Task: estimate the r2SCAN on r2SCAN+rVV10 geometries result for the reaction Si-F + HBr → Si-Br + HF of one molecule with one Si-F bond in 7 at.% F-doped silica glass (SiOF) modeled as Si36F8O68 (single 1.58 Å bond chosen as typical, d(Si–F) = 1.58 Å and d(Si–O) = 1.60, 1.60, 1.63 Å at the attacked Si, leaving F coordinated to 1 Si) (remark: not checked against measurements; the glass is a bond-switching model).
Answer: insertion energy of the intact molecule from the gas phase to a site beside the bond in the empty glass 0.17 eV

Task: estimate the rev-vdW-DF2 on r2SCAN+rVV10 geometries result for the reaction Si-H + H2O → Si-OH + H2 of one molecule with one Si-H bond in hydrogenated amorphous silicon nitride (SiN:H) with 20% H (modelled as Si44N62H26) (at one 1.48 Å bond picked as typical, with the attacked Si bonded to H at 1.48, N at 1.73, N at 1.74 and N at 1.81 Å, and the leaving H to 1 Si) (remark: not checked against measurements; the glass is a bond-switching model).
Answer: insertion energy of the intact molecule from the gas phase to a site beside the bond in the empty glass -0.55 eV

Task: estimate the r2SCAN+rVV10 result for the reaction Zr-O + H2O → Zr-OH + H-O of one molecule with one Zr-O bond in amorphous-phase ZrO2 (breaking one 2.01 Å bond, chosen for its low saddle-point energy, between an attacked Zr with 7 O ligands and a leaving O linking 2 Zr at an angle of 150°) (remark: not checked against measurements; a learned potential made the glass; other bonds change too; the search is unsure in glasses with a metal).
Answer: insertion energy of the intact molecule from the gas phase to a site beside the bond in the empty glass -0.53 eV

Q: What does PBE0-D3(BJ) on r2SCAN+rVV10 geometries give for the reaction Si-O + H2S → Si-SH + H-O of one molecule with one Si-O bond in amorphous-phase SiO2 (attack at the Si of one SiO4 unit, 1.62 Å bond taken as typical, leaving O shared by 2 Si with a bridging angle of 142°) (remark: not checked against measurements; a learned potential made the glass)?
A: The insertion energy of the intact molecule from the gas phase to a site beside the bond in the empty glass is -0.36 eV.

Task: estimate the r2SCAN on r2SCAN+rVV10 geometries result for the reaction Si-O + H2 → Si-H + H-O of one molecule with one Si-O bond in OH-containing amorphous SiO2 (OH/Si molar ratio 1/6, cell composition Si36O75H6) (breaking one 1.63 Å bond, chosen for its low saddle-point energy, between an attacked Si with 4 O ligands and a leaving O linking 2 Si at an angle of 138°) (remark: not checked against measurements; the glass is a bond-switching model).
Answer: insertion energy of the intact molecule from the gas phase to a site beside the bond in the empty glass -0.02 eV

Q: What does PBE0-D3(BJ) on r2SCAN+rVV10 geometries give for the reaction Si-H + CH3OH → Si-OCH3 + H2 of one molecule with one Si-H bond in hydrogenated amorphous silicon carbonitride (SiCN:H) with 39% H (modelled as Si36N22C28H54) (at one 1.5 Å bond picked as typical, with the attacked Si bonded to 1 H, 1 N and 2 C, and the leaving H to 1 Si) (remark: not checked against measurements; the glass is a bond-switching model)?
A: The insertion energy of the intact molecule from the gas phase to a site beside the bond in the empty glass is -0.58 eV.

Task: estimate the r2SCAN on r2SCAN+rVV10 geometries result for the reaction Zr-O + H2O → Zr-OH + H-O of one molecule with one Zr-O bond in amorphous-phase ZrSiO4 (one representative bond of length 2.23 Å between the attacked Zr (bound to 7 O) and the departing O (bound to 4 Zr, at 97°, 109° and 140° to the bond)) (remark: not checked against measurements; a learned potential made the glass; other bonds change too; the search is unsure in glasses with a metal).
Answer: insertion energy of the intact molecule from the gas phase to a site beside the bond in the empty glass -0.52 eV

Q: What does rev-vdW-DF2 on r2SCAN+rVV10 geometries give for the reaction Si-O + H2S → Si-SH + H-O of one molecule with one Si-O bond in low-k organosilicate glass (SiCOH) with a 2:3 CH3:Si ratio (Si27C18O45H54 supercell) (attack at the Si of one SiO4 unit, 1.62 Å bond taken as typical, leaving O shared by 2 Si with a bridging angle of 139°) (remark: not checked against measurements; the glass is a bond-switching model)?
A: The insertion energy of the intact molecule from the gas phase to a site beside the bond in the empty glass is -0.35 eV.